{"compound": "ScWO5", "space_group": "C2/c", "method": "r2SCAN+U", "theoretical density [g/cm^3]": 4.50, "energy relative to competing phases [meV/atom]": 217}
{"compound": "CoTaTe₂ (cobalt tantalum telluride)", "space_group": "P2₁/c", "method": "r2SCAN+rVV10", "theoretical density [g/cm^3]": 9.00, "energy relative to competing phases [meV/atom]": 83, "cohesive energy (E_coh) [eV/atom]": 4.89, "Fermi-level density of states [per eV per atom]": 0.21}
{"compound": "Hf-Ag-Ga compound Hf₇AgGa₂", "space_group": "P4/mmm", "method": "r2SCAN", "theoretical density [g/cm^3]": 12.68, "energy relative to competing phases [meV/atom]": 106, "cohesive energy (E_coh) [eV/atom]": 5.56, "Fermi-level density of states [per eV per atom]": 0.71}
{"compound": "Ta₃Si₂B₄", "space_group": "Immm", "method": "r2SCAN", "theoretical density [g/cm^3]": 11.02, "cohesive energy (E_coh) [eV/atom]": 7.04, "Fermi-level density of states [per eV per atom]": 0.222}
{"compound": "Mg₆Ni₁₃Rh₃Si₇ (magnesium nickel rhodium silicide)", "space_group": "R3m", "method": "r2SCAN", "theoretical density [g/cm^3]": 6.41, "energy relative to competing phases [meV/atom]": 35, "cohesive energy (E_coh) [eV/atom]": 4.68, "Fermi-level density of states [per eV per atom]": 0.47}
{"compound": "Na₂AgAs (sodium silver arsenide)", "space_group": "Cmme", "method": "r2SCAN+rVV10", "theoretical density [g/cm^3]": 4.15, "energy relative to competing phases [meV/atom]": 89, "cohesive energy (E_coh) [eV/atom]": 2.48}
{"compound": "ZrMo₂O₆ (zirconium molybdenum oxide)", "space_group": "P2₁/c", "method": "r2SCAN", "theoretical density [g/cm^3]": 6.04, "energy relative to competing phases [meV/atom]": 40, "cohesive energy (E_coh) [eV/atom]": 6.39, "Fermi-level density of states [per eV per atom]": 0.14}
{"compound": "Pb2Y2O7", "space_group": "Fd-3m", "method": "r2SCAN", "theoretical density [g/cm^3]": 7.71, "energy relative to competing phases [meV/atom]": -35, "cohesive energy (E_coh) [eV/atom]": 5.39}
{"compound": "Ca₃Pb₃Bi₆Te₁₆ (calcium lead bismuth telluride)", "space_group": "R3̄m", "method": "r2SCAN", "theoretical density [g/cm^3]": 6.84, "energy relative to competing phases [meV/atom]": 63, "cohesive energy (E_coh) [eV/atom]": 2.91, "Fermi-level density of states [per eV per atom]": 0.65}
{"compound": "NaSrTeF", "space_group": "P4/nmm", "method": "r2SCAN", "theoretical density [g/cm^3]": 4.31, "energy relative to competing phases [meV/atom]": 64, "cohesive energy (E_coh) [eV/atom]": 3.96}
{"compound": "W-Mo compound W₇Mo", "space_group": "Im3̄m", "method": "r2SCAN", "theoretical density [g/cm^3]": 18.06, "energy relative to competing phases [meV/atom]": 8, "cohesive energy (E_coh) [eV/atom]": 7.67, "Fermi-level density of states [per eV per atom]": 0.38}
{"compound": "ZnAlSbTe", "space_group": "I2₁2₁2₁", "method": "r2SCAN+rVV10", "theoretical density [g/cm^3]": 4.94, "cohesive energy (E_coh) [eV/atom]": 3.03}
{"compound": "zinc-blende GeSi", "space_group": "F4̄3m", "method": "r2SCAN+rVV10", "theoretical density [g/cm^3]": 3.95, "energy relative to competing phases [meV/atom]": 13, "cohesive energy (E_coh) [eV/atom]": 4.43}
{"compound": "ZrSe₃ (zirconium selenide)", "space_group": "P2₁/m", "method": "optB86b-vdW", "theoretical density [g/cm^3]": 5.72, "energy relative to competing phases [meV/atom]": -56}
{"compound": "Li₂SrO₂ (lithium strontium oxide)", "space_group": "P3̄m1", "method": "r2SCAN+rVV10", "theoretical density [g/cm^3]": 3.74, "energy relative to competing phases [meV/atom]": 72, "cohesive energy (E_coh) [eV/atom]": 4.52}
{"compound": "Ca-Ir-Ga compound Ca₂Ir₅Ga₂", "space_group": "R3̄m", "method": "r2SCAN", "theoretical density [g/cm^3]": 12.56, "energy relative to competing phases [meV/atom]": 15, "cohesive energy (E_coh) [eV/atom]": 5.62, "Fermi-level density of states [per eV per atom]": 0.52}
{"compound": "Ba3TeS2", "space_group": "P-3m1", "method": "r2SCAN+rVV10", "theoretical density [g/cm^3]": 4.66, "energy relative to competing phases [meV/atom]": 27, "cohesive energy (E_coh) [eV/atom]": 4.87}
{"compound": "La-Rh compound LaRh", "space_group": "Cmcm", "method": "r2SCAN", "theoretical density [g/cm^3]": 8.50, "cohesive energy (E_coh) [eV/atom]": 5.45, "Fermi-level density of states [per eV per atom]": 0.342}
{"compound": "Ba₂ZrTeO₆", "space_group": "R3m", "method": "r2SCAN", "theoretical density [g/cm^3]": 6.27, "cohesive energy (E_coh) [eV/atom]": 5.60}
{"compound": "ZnB2O4", "space_group": "I-4", "method": "r2SCAN+U", "theoretical density [g/cm^3]": 4.32, "measured": "ZnB2O4 (phase not stated): density = 4.2 g/cm³ (single crystal)"}
{"compound": "BaCu5Si3", "space_group": "Cmcm", "method": "r2SCAN", "theoretical density [g/cm^3]": 6.21, "energy relative to competing phases [meV/atom]": 34, "cohesive energy (E_coh) [eV/atom]": 4.17, "Fermi-level density of states [per eV per atom]": 0.34}
{"compound": "Ti12Mo4N15", "space_group": "P4/mmm", "method": "r2SCAN", "theoretical density [g/cm^3]": 6.38, "energy relative to competing phases [meV/atom]": 36, "cohesive energy (E_coh) [eV/atom]": 6.43, "Fermi-level density of states [per eV per atom]": 0.40}
{"compound": "modified-fluorite RuO₂", "method": "r2SCAN", "theoretical density [g/cm^3]": 7.76, "energy relative to competing phases [meV/atom]": 74, "cohesive energy (E_coh) [eV/atom]": 5.11, "Fermi-level density of states [per eV per atom]": 0.41, "measured": "RuO2 (P42/mnm): cohesive energy = 5.02 eV per atom (heats of formation); RuO2 (rutile, P42/mnm): density = 6.97 g/cm³"}
{"compound": "InRe₃N₆ (indium rhenium nitride)", "space_group": "I4₁/amd", "method": "r2SCAN", "theoretical density [g/cm^3]": 5.58, "energy relative to competing phases [meV/atom]": 285, "cohesive energy (E_coh) [eV/atom]": 5.25, "Fermi-level density of states [per eV per atom]": 0.35}
{"compound": "KNbSe₂ (potassium niobium selenide)", "space_group": "P6₃/mmc", "method": "r2SCAN+rVV10", "theoretical density [g/cm^3]": 5.34, "energy relative to competing phases [meV/atom]": 10, "cohesive energy (E_coh) [eV/atom]": 4.47}
{"compound": "Pt-Ga compound Pt₈Ga", "space_group": "I4/mmm", "method": "r2SCAN", "theoretical density [g/cm^3]": 19.90, "energy relative to competing phases [meV/atom]": 8, "cohesive energy (E_coh) [eV/atom]": 5.57, "Fermi-level density of states [per eV per atom]": 1.00}
{"compound": "Er3Zn4Si4", "space_group": "C2/m", "method": "PBEsol", "theoretical density [g/cm^3]": 7.34, "Fermi-level density of states [per eV per atom]": 0.35}
{"compound": "Ag₁₅GaSn₇TcSe₈S₁₆", "space_group": "P1", "method": "r2SCAN+rVV10", "theoretical density [g/cm^3]": 5.28, "energy relative to competing phases [meV/atom]": 101, "cohesive energy (E_coh) [eV/atom]": 3.44}
{"compound": "Ba₂ScSbO₃", "space_group": "P4/nmm", "method": "r2SCAN+rVV10", "theoretical density [g/cm^3]": 5.64, "energy relative to competing phases [meV/atom]": 59, "cohesive energy (E_coh) [eV/atom]": 5.66, "Fermi-level density of states [per eV per atom]": 0.15}
{"compound": "Zr-Pt compound ZrPt₁₂", "space_group": "I4/mmm", "method": "r2SCAN", "theoretical density [g/cm^3]": 18.61, "energy relative to competing phases [meV/atom]": 244, "cohesive energy (E_coh) [eV/atom]": 5.81, "Fermi-level density of states [per eV per atom]": 0.91}
{"compound": "NaZn2AlO4", "space_group": "Pmn21", "method": "r2SCAN", "theoretical density [g/cm^3]": 4.26, "energy relative to competing phases [meV/atom]": 19, "cohesive energy (E_coh) [eV/atom]": 4.57}
{"compound": "Hf2GeAs", "space_group": "P63/mmc", "method": "r2SCAN", "theoretical density [g/cm^3]": 10.40, "energy relative to competing phases [meV/atom]": 34, "cohesive energy (E_coh) [eV/atom]": 5.76, "Fermi-level density of states [per eV per atom]": 0.44}